{"formula": "tetragonal Co3Pt4Cu", "sg": "P4/mmm, tetragonal", "xc": "MACE-MPA-0 (machine-learned potential)", "volume [Å³ per atom]": 13.6}
{"formula": "monoclinic IrBiO4", "sg": "P21/c, monoclinic", "case": "(001) surface, film 11.0 angstroms in thickness", "xc": "vdW-DF-cx", "remark": "doubtful: it includes the strain energy of another functional's geometry", "surface energy [J/m²]": 1.03}
{"formula": "CdHg3Se4", "sg": "I-42m", "case": "In substituting for Cd, 1 in 4", "xc": "N12", "substitution energy [eV]": 0.22}
{"formula": "tetragonal NpOI", "sg": "P4/nmm, tetragonal", "xc": "rVV10+SOC", "largest spin moment on one atom [μB]": 3.602, "largest orbital moment on one atom, in size [μB]": 2.896}
{"formula": "VMo2CrN4", "sg": "P-6m2", "xc": "DFT-LDA", "density of states within about 0.2 eV of the Fermi level [states/eV per atom]": 0.472}
{"formula": "hexagonal TiRhGe", "sg": "P63/mmc, hexagonal", "xc": "GGA-PBEsol", "volume [Å³ per atom]": 14.4}
{"formula": "Ca2Pd2Bi", "sg": "C2/c", "case": "(100) surface, 9.7 Å film", "xc": "r²SCAN", "electron affinity [eV]": 2.60}
{"formula": "orthorhombic Y3GeC", "sg": "Cmcm, orthorhombic", "case": "(100) surface, film 5.5 angstroms in thickness", "xc": "HSE", "remark": "doubtful: it includes the strain energy of another functional's geometry", "surface energy [J/m²]": 1.34}